Calculated properties

the gas-phase dissociative electron attachment e⁻ + ZrCpBr2 → ZrBr2 + Cp⁻ / B2GP-PLYP-D3(BJ)//ωB97X-D3(BJ) (remark: not checked against measurements) / thermochemical reaction threshold ΔE(0 K): 3.12 eV
amorphous InGaZnO4 with an OH coverage of 6.9 nm⁻², etch step *In + *OH + HF(g) + HF(g) → *In-F + HF(g) + H2O(g) (HF turning OH into H2O, with a second HF as the proton's relay, with its F going to In), 1.16 nm² slab cell / r²SCAN+rVV10 (remark: not checked against measurements; one patch of a glass that a learned potential made; the surface is metastable, as it has a lower form) / coadsorption energy of the two molecules before reaction (negative = bound): -1.60 eV / ΔE_rxn (separated reactants → separated products): -0.44 eV / final-state energy before desorption, relative to the separated reactants: -1.87 eV / energy to desorb both gaseous products: 1.43 eV
silicon (100)-(2×1) surface with one OH group and one hydrogen atom per dimer and the groups lined up on one side of the row, band of the bend of SiH bonded to three Si (4 modes per cell) at the reacting site after the step O-H* + MoO2Cl2 → O-MoO2Cl* + HCl, 1.2 nm² per periodic cell / PBEsol (remark: the product may have lower forms) / harmonic vibrational frequency (intensity-weighted average): 578 1/cm
amorphous Si3N4 with 4.3 F and 4.3 NH per nm², reaction F* + BuSH → SBu* + HF (BuSH = butanethiol), 1.16 nm² cell / r²SCAN+rVV10 (remark: its edge-sharing tetrahedra may be unusually reactive; one patch of a glass that a learned potential made; the slab has a lower form) / length of the new S-Si bond in the product: 2.15 angstrom
Cu, interstitial O (O_i) diffusion, path: the lowest for long-range travel / PBEsol (remark: this method missed its lab check) / migration volume (positive if pressure raises the barrier): 1.7 Å³ / minimum ∂Em/∂ε_biax over orientations, (111) plane, tensile strain positive: -128 meV/% / dE_m/dε for in-plane biaxial strain, (111) plane (ε > 0 in tension, max. over orientations): 13 meV/% / dE_m/dε (uniaxial stress ∥ [100], tensile ε > 0): -3 meV/%
InP, P-on-In antisite defect (P_In), charge-state-specific ground-state geometry / HSE06 / thermodynamic transition level ε(+1/0) relative to the valence band maximum at a hydrostatic volumetric strain of -1.5%: 1.059 eV / thermodynamic transition level ε(+1/0) relative to the valence band maximum at a hydrostatic volumetric strain of +1.5%: 1.082 eV / ε(+1/0) − E_VBM at -2% (001) biaxial strain, lowest-energy orientation: 0.990 eV / ε(+1/0) − E_VBM at +2% (001) biaxial strain, lowest-energy orientation: 0.965 eV / CTL (+1/0) from the valence band edge at -1% strain, [110] uniaxial loading, most favourable orientation: 1.013 eV / CTL (+1/0) from the valence band edge at +1% strain, [110] uniaxial loading, most favourable orientation: 1.041 eV
gaseous ZrCp2Cl2 / PBE0-D3(BJ) / molecular dipole moment: 4.56 D / highest occupied molecular orbital eigenvalue, ε_HOMO: -6.99 eV / calculated HOMO-LUMO energy gap: 5.20 eV / zero-point vibrational energy: 452.9 kJ mol⁻¹ / S°(298 K): 470 J/(mol K) / harmonic wavenumber of the strongest infrared band: 831 1/cm
alpha-quartz SiO2, F–C complex (F_O–C_Si), charge 0, spin 1/2, about C1 symmetry, nucleus: O with 1 C at 1.36 Å and 1 Si at 1.64 Å, 1.36 Å from the atom with the most spin / HSE06 / p-orbital spin population in the atom's PAW sphere: 0.064 electrons
GaN, vacancy–vacancy complex (V_N–V_Ga), charge -2, atom: N with 3 Ga at 1.85 to 1.86 Å, 2.1 Å from the defect / r²SCAN ΔSCF (remark: such values missed their lab check) / N 1s core-level shift relative to the perfect crystal: -2.16 eV / initial-state term of ΔEB(N 1s) (defective minus perfect crystal): -2.17 eV / final-state term of the N 1s CLS (referenced to the defect-free bulk): 0.01 eV
sinoite (Si2N2O), Si-site Ge (Ge_Si), charge 0, atom: O with 1 Si at 1.62 Å and 1 Ge at 1.75 Å, 1.8 Å from the defect / r²SCAN ΔSCF (remark: such values missed their lab check) / O 1s core-level shift relative to the perfect crystal: -0.36 eV / initial-state term of ΔEB(O 1s) (defective minus perfect crystal): -0.02 eV / final-state term of the O 1s CLS (referenced to the defect-free bulk): -0.34 eV
Ti self-diffusion along the (10-11)[1-210] symmetric tilt grain boundary in hcp Ti / RPBE (remark: the same calculation in r2SCAN missed its lab check; not relaxed in its magnetic state) / titanium vacancy migration barrier in the [10-1-2] direction: 1.11 eV
substitutional indium impurity on a host site 0.7 Å below the stepped (321) face of molybdenum / rev-vdW-DF2 (remark: this method missed its lab check on pure metals; run without spin, though it may be magnetic) / energy change on replacing one molybdenum atom with indium drawn from gaseous InH3 less 3/2 H2, the removed atom going to solid molybdenum: -3.12 eV / impurity segregation energy, E(this site) − E(same site type 4.0 Å deep): -2.05 eV
Ti2N (P4_2/mnm), Ti-site Ni (Ni_Ti), chemical potentials bounded by the elemental phases or spontaneous vacancy formation, competing compounds not considered / RPBE on r²SCAN geometries (remark: not checked against measurements) / solution energy of Ni under Ti-rich conditions, relative to bulk Ni: 2.39 eV / solution energy of Ni under N-rich conditions, relative to bulk Ni: 0.61 eV
amorphous HfO2 with 6.7 OH/nm², MoO2Cl2 adsorbed, supercell area 1.19 nm², p_gas = 10 Pa / transition-state theory on r²SCAN+rVV10 (remark: not checked against measurements; one patch of a glass that a learned potential made) / log10(equilibrium coverage) of the molecularly adsorbed species at 250 °C, as a fraction of sites and with reactions neglected: 0.0
elementary step CH3CHCH2N(CH3)CH3* → CH3CCH2N(CH3)CH3* + H* at the Ni/Si-terminated (111) surface of NiSi / harmonic transition-state theory on rev-vdW-DF2 (remark: this method missed its lab check on barriers) / base-10 logarithm of the forward reaction rate constant in s⁻¹ at 200 °C: 1.1 / base-10 logarithm of the forward reaction rate constant in s⁻¹ at 300 °C: 3.2 / base-10 logarithm of the forward reaction rate constant in s⁻¹ at 400 °C: 4.6 / log10 of the reverse rate constant in s⁻¹ at 300 °C, per site at unit coverages: 1.6
interstitial C at the 52.2° Σ75 asymmetric GB in bcc W with (3 -4 0)/(2 -11 10) planes, site ranked 1 of 135 by stability with a machine-learned interatomic potential (1 = most stable), 0.66 solute atoms/nm² / r²SCAN + Landauer transport (remark: this method missed its lab check on pure metals' clean boundaries) / RA_doped − RA_clean: -0.026 fΩ m² / Sharvin-corrected specific resistance: 1.60 fΩ m² / mean electron reflection probability for incidence from the (3 -4 0) grain: 56.4 % / mean electron reflection probability for incidence from the (2 -11 10) grain: 56.8 % / ballistic Landauer conductance per unit area: 0.3540 ×10¹⁵ S/m²
Ir/Ir(211), slab cell with a surface area of 1.09 nm² / rev-vdW-DF2 (remark: not checked against measurements; lies above a mixture of thinner and denser layers in rev-vdW-DF2) / integral formation energy per adsorbate at 3.7 nm⁻², Ir(s) reference: 0.16 eV / integral formation energy per adsorbate at 9.1 nm⁻², Ir(s) reference: 0.09 eV / integral formation energy per adsorbate at 12.8 nm⁻², Ir(s) reference: 0.08 eV / integral formation energy per adsorbate at 14.6 nm⁻², Ir(s) reference: 0.06 eV
amorphous 1:3:2 indium-gallium-zinc oxide, O atom (bonded to 2 Ga and 2 Zn at 1.91 to 2.17 Å), quenched structure 3, no defects / r²SCAN with semicore states (remark: such values missed their lab check; a learned potential made the glass; the sign means little, as η is near 1) / ¹⁷O QCC (C_Q): 2.98 MHz
the reaction Ru(Cp)* → Ru* + (Cp)* on Ru(0001) / optB88-vdW//rev-vdW-DF2 (remark: this method puts whole depositions too far uphill) / surface reaction energy ΔE, each adsorbate in its own cell: 0.06 eV
GaP (F-43m), He interstitial at the (111) intrinsic stacking fault, defect charge of 0 / r²SCAN (VASP) / Bader charge of He at the lowest-energy site in the fault: -0.1 e / minimum He–Ga separation for the most stable site within the fault: 2.521 angstrom / Bader charge on He in the bulk-like region far from the fault: -0.1 e / distance from He to its nearest Ga neighbor in the bulk-like region far from the fault: 2.413 angstrom / defect relaxation volume away from the fault, in the bulk-like region: 3.8 Å³
adsorbate-free α-Al2O3(0001), reaction Al(Me2amd)3* + 3 H* (on O) → Al vacancy holding 3 H + Al(Me2amd)3(g) (Me2amd = N,N'-dimethylacetamidinate) at a top Al atom (originally bonded to 3 O), 1.37 nm² slab cell / HSE06-D3(BJ)//r²SCAN+rVV10 (remark: not checked against measurements; a state may be metastable) / etch product desorption energy: 4.53 eV
Ge, substitutional Zn dopant (Zn_Ge) / DD-RSH-CAM (remark: an unsure finite-size correction; spin-orbit coupling matters here, and is left out; may be too deep; a charge may not be stable; this method missed its lab check) / (0/-1) defect level above the top of the valence band: 0.25 eV / (0/-1) defect level below the bottom of the conduction band: 0.46 eV / (-1/-2) defect level above the top of the valence band: 0.37 eV / (-1/-2) defect level below the bottom of the conduction band: 0.34 eV [experiment: Ge (Fd-3m): defect level above the valence band = 0.03 eV (for Zn, first acceptor state), defect level above the valence band = 0.033 eV (for Zn, acceptor, first level (Zn-)), defect level above the valence band = 0.09 eV (for Zn, acceptor, second level), defect level above the valence band = 0.03 eV (for Zn, double acceptor, first ionization)]
gas-phase formation of MoHF5 and SiF(CH3)3 from MoF6 and SiH(CH3)3 via ligand exchange / transition-state theory with Eckart tunneling on PBE0-D3(BJ)//ωB97X-D3(BJ) (remark: not checked against measurements; part of the path wasn't followed, so the barrier may be higher) / log10 k at 100 °C (high-pressure limit, k in cm³ molecule⁻¹ s⁻¹): -22.7 / log10 k at 200 °C (high-pressure limit, k in cm³ molecule⁻¹ s⁻¹): -21.0 / log10 k at 300 °C (high-pressure limit, k in cm³ molecule⁻¹ s⁻¹): -19.8 / log10 k at 400 °C (high-pressure limit, k in cm³ molecule⁻¹ s⁻¹): -19.0
hydrogenated amorphous silicon-carbon alloy (a-SiC:H) with 42 at.% H (model composition Si40C44H60), reaction Si-Si + NH3 → Si-NH2 + H-Si of one molecule with one Si-Si bond, on average for 3 bonds taken as representative / PBE0-D3(BJ) on r²SCAN+rVV10 geometries (remark: barely checked against measurements; the glass is a bond-switching model; probably about 0.2 eV too low, to judge by coupled cluster on molecules; many such bonds gave no path; at some sites the attacked bond doesn't fully break) / TS energy (relative to the isolated molecule and bare glass): 2.87 eV / activation barrier ΔE‡ referenced to the molecule's most stable precursor state at the bond: 2.56 eV